DFT results

crystal & system & method & remark & result \\
\hline
Mo2N (fcc metal with ordered N in half of its octahedral holes)(001) / bcc W(110) junction & lower crystal first, 3:8 ratio of surface cells, max. strain 2.7%, 8° between close-packed directions of adjacent crystals & PBEsol with spin–orbit coupling + Landauer transport & the same calculation in r2SCAN missed its lab check on sharp joins of pure metals; an idealized interface; may not be converged & specific resistance 2.47 fΩ m²; ⟨R⟩ for electrons incident from the bottom Mo$_{2}$N 66.8 %; mean electron reflection probability for incidence from the upper W 65.7 %; area-normalised Landauer conductance, G/A 0.2679 ×10¹⁵ S/m² \\
model native oxide of Mo: a-MoO$_{3}$, 4.1 OH nm⁻² & reaction HfCpCl3 → Hf(C5H5)Cl2* + Cl* (HfCpCl3 = trichloro(cyclopentadienyl)hafnium), in-plane cell area 1.46 nm² & HSE06-D3(BJ)//r2SCAN+rVV10 & not checked against measurements; one patch of a glass that a learned potential made & E(adsorbed products) − E(separated reactants) -0.98 eV \\